| crystal | space group | system | theory | Eb (isolated defects minus complex) for Zr_Hf[0] + Zr_Hf[0] ⇌ (Zr_Hf–Zr_Hf)[0] [eV] | Eb (isolated defects minus complex) for Zr_Hf[-1] + Zr_Hf[0] ⇌ (Zr_Hf–Zr_Hf)[-1] [eV] |
|---|---|---|---|---|---|
| HfO2 | No. 29 | complex of a substitutional Zr impurity at the Hf site and a substitutional Zr impurity at the Hf site | HSE06 hybrid DFT | 0.00 | 0.14 |